DFT results

Formula, Space group, Theory, Result
Sm2CoGa8, P4/mmm, r²SCAN, average Bader volume of Sm 17.8 Å3; average Bader volume of Co 14.2 Å3; average Bader volume of Ga 18.9 Å3
orthorhombic YMgGaS₄, Imma, r²SCAN, average Bader volume of Y 13.9 Å3; average Bader volume of Mg 5.8 Å3; average Bader volume of Ga 13.1 Å3; average Bader volume of S 29.7 Å3
Ba4AuBi2, R-3m, r²SCAN+rVV10, average Bader volume of Ba 32.3 Å3; average Bader volume of Au 38.0 Å3; average Bader volume of Bi 60.2 Å3
orthorhombic La₄Te₃S, Cmmm, r²SCAN+rVV10, average Bader volume of La 24.5 Å3; average Bader volume of Te 41.9 Å3; average Bader volume of S 29.7 Å3
hexagonal ScCuIn, P6̄2m, r²SCAN, average Bader volume of Sc 12.0 Å3; average Bader volume of Cu 19.7 Å3; average Bader volume of In 23.5 Å3
monoclinic C₄H₆CoO₆, P2₁/c, r²SCAN+U+rVV10, average Bader volume of Co 9.3 Å3; average Bader volume of H 4.2 Å3; average Bader volume of C 6.3 Å3; average Bader volume of O 14.7 Å3
monoclinic C₁₀H₁₀Br₂Cl₆N₂Sn, P2₁/c, r²SCAN+rVV10, average Bader volume of N 12.6 Å3; average Bader volume of H 5.1 Å3; average Bader volume of Sn 12.4 Å3; average Bader volume of C 10.8 Å3; average Bader volume of Br 35.4 Å3; average Bader volume of Cl 32.0 Å3
monoclinic Y₄Ga₂Ge₅, P2/m, r²SCAN, average Bader volume of Y 16.4 Å3; average Bader volume of Ga 21.4 Å3; average Bader volume of Ge 25.0 Å3
RaCa2MgSi2O8, P-3, r²SCAN, average Bader volume of Ra 24.8 Å3; average Bader volume of Ca 11.8 Å3; average Bader volume of Mg 4.6 Å3; average Bader volume of Si 2.8 Å3; average Bader volume of O 14.8 Å3
monoclinic Zn₃OF₄, Cc, r²SCAN, average Bader volume of Zn 9.3 Å3; average Bader volume of O 14.9 Å3; average Bader volume of F 12.5 Å3
tetragonal SrZnGa₂Al, I4̄m2, r²SCAN, average Bader volume of Sr 18.9 Å3; average Bader volume of Zn 18.6 Å3; average Bader volume of Ga 25.6 Å3; average Bader volume of Al 13.4 Å3
La3Mg3Ir2In, P-62m, r²SCAN, average Bader volume of La 23.5 Å3; average Bader volume of Mg 8.2 Å3; average Bader volume of Ir 37.6 Å3; average Bader volume of In 46.4 Å3
Sc₂GaC MAX phase, -, r²SCAN, average Bader volume of Sc 10.9 Å3; average Bader volume of Ga 29.7 Å3; average Bader volume of C 17.4 Å3
orthorhombic Rb₂FeTe₂, Ibam, r²SCAN+rVV10, average Bader volume of Rb 31.0 Å3; average Bader volume of Fe 15.6 Å3; average Bader volume of Te 54.4 Å3
orthorhombic CaIn₂Se₄, Cmcm, r²SCAN+rVV10, average Bader volume of Ca 14.1 Å3; average Bader volume of In 16.9 Å3; average Bader volume of Se 31.2 Å3
orthorhombic KCoNp₂S₄, Cmcm, r²SCAN, average Bader volume of K 20.9 Å3; average Bader volume of Co 13.8 Å3; average Bader volume of Np 20.9 Å3; average Bader volume of S 29.1 Å3
orthorhombic GePTe, Pnna, r²SCAN+rVV10, average Bader volume of Ge 18.1 Å3; average Bader volume of P 27.6 Å3; average Bader volume of Te 40.9 Å3
rhombohedral Rh₂Au₂Zn₃, R3̄m, r²SCAN, average Bader volume of Rh 17.0 Å3; average Bader volume of Au 20.5 Å3; average Bader volume of Zn 10.5 Å3
Zr3Zn5, Cmcm, r²SCAN, average Bader volume of Zr 15.9 Å3; average Bader volume of Zn 18.3 Å3
monoclinic Sr₃CaIr, C2/c, r²SCAN+rVV10, average Bader volume of Sr 37.5 Å3; average Bader volume of Ca 34.9 Å3; average Bader volume of Ir 60.0 Å3
tetragonal Na₂LaYF₈, I4̄m2, r²SCAN, average Bader volume of Na 8.3 Å3; average Bader volume of La 17.7 Å3; average Bader volume of Y 12.0 Å3; average Bader volume of F 15.2 Å3
cubic InAl₃As₄, P4̄3m, r²SCAN, average Bader volume of In 22.3 Å3; average Bader volume of Al 7.6 Å3; average Bader volume of As 37.0 Å3
orthorhombic Mg₂HfIn₃, Cmmm, r²SCAN, average Bader volume of Mg 7.0 Å3; average Bader volume of Hf 21.6 Å3; average Bader volume of In 31.1 Å3
filled skutterudite Co₄SnSb₁₂, -, r²SCAN, average Bader volume of Co 13.5 Å3; average Bader volume of Sn 24.4 Å3; average Bader volume of Sb 25.3 Å3